Computed values

Compound & Space group & Method & Remark & Result \\
\hline
In5P2As3 & Imm2 & GFN1-xTB (tight binding) & - & shear modulus (Hill average) 18.16 GPa; Young's modulus (Hill average) 49.36 GPa; Poisson's ratio (Hill average) 0.359; Vickers hardness (empirical estimate) 2.743 GPa; longitudinal speed of sound in a polycrystal 3.978 km/s; transverse speed of sound in a polycrystal 1.866 km/s \\
Ba₂BiO₆Sc & P4/mmm, #123 & MACE-MPA-0 (machine-learned potential) & - & shear modulus (Hill average) 66.68 GPa; Young's modulus (Hill average) 165.5 GPa \\
BaSi₃Zn₄ & P4/mmm, #123 & SevenNet-l3i5 (machine-learned potential) & - & shear modulus (Hill average) 21.96 GPa; Young's modulus (Hill average) 58.46 GPa; elastic constant C11 76.71 GPa; elastic constant C12 42.17 GPa; elastic constant C13 47.94 GPa; elastic constant C33 95.87 GPa \\
Hg₂Mn₂S₃Se & R3m, #160 & MACE-MPA-0 (machine-learned potential) & not the ground state & shear modulus (Hill average) 11.58 GPa; Young's modulus (Hill average) 31.90 GPa; elastic constant C11 63.55 GPa; elastic constant C12 36.86 GPa; elastic constant C13 28.80 GPa; elastic constant C33 72.39 GPa \\
Ba₃O₉SnTi₂ & Pmm2, #25 & rigid-ion Morse (force field) & doubtful & shear modulus (Hill average) 90.78 GPa; Young's modulus (Hill average) 228.9 GPa; Poisson's ratio (Hill average) 0.261; longitudinal speed of sound in a polycrystal 6.598 km/s; transverse speed of sound in a polycrystal 3.754 km/s; elastic Debye temperature 525.1 K \\
LiAlSe2 & R3m & PET-OMat-S (machine-learned potential) & - & shear modulus (Hill average) 16.09 GPa; Young's modulus (Hill average) 41.26 GPa; elastic constant C11 70.06 GPa; elastic constant C12 28.37 GPa; elastic constant C13 13.39 GPa; elastic constant C33 45.27 GPa \\
Ba₂FeO₆Ta & P4/mmm, #123 & MACE-MPA-0 (machine-learned potential) & - & shear modulus (Hill average) 80.88 GPa; Young's modulus (Hill average) 203.8 GPa; elastic constant C11 271.9 GPa; elastic constant C12 95.57 GPa; elastic constant C13 92.91 GPa; elastic constant C33 186.0 GPa \\
InAl3O6 & C2/m & MACE-MPA-0 (machine-learned potential) & - & shear modulus (Hill average) 80.86 GPa; Young's modulus (Hill average) 204.4 GPa; Poisson's ratio (Hill average) 0.264; longitudinal speed of sound in a polycrystal 7.589 km/s; transverse speed of sound in a polycrystal 4.299 km/s; elastic Debye temperature 638.5 K \\
AgPt₇ & Fm3̄m, #225 & PET-OMat-S (machine-learned potential) & - & shear modulus (Hill average) 55.54 GPa; Young's modulus (Hill average) 153.9 GPa; elastic constant C11 268.6 GPa; elastic constant C12 201.5 GPa; elastic constant C44 77.79 GPa \\
Ba₃O₉Sn₂Zr & Cmmm, #65 & rigid-ion Morse (force field) & - & shear modulus (Hill average) 95.99 GPa; Young's modulus (Hill average) 240.5 GPa \\
CsKMgSe₂ & P4̄m2, #115 & DFT-r2SCAN & - & shear modulus (Hill average) 8.65 GPa; Young's modulus (Hill average) 23.35 GPa; elastic constant C11 35.22 GPa; elastic constant C12 23.18 GPa; elastic constant C13 17.37 GPa \\
KNaO₆P₂ & R3, #146 & SevenNet-0 (machine-learned potential) & - & shear modulus (Hill average) 55.86 GPa; Young's modulus (Hill average) 116.1 GPa; elastic constant C11 189.2 GPa; elastic constant C12 33.97 GPa; elastic constant C13 -36.83 GPa; elastic constant C33 114.1 GPa \\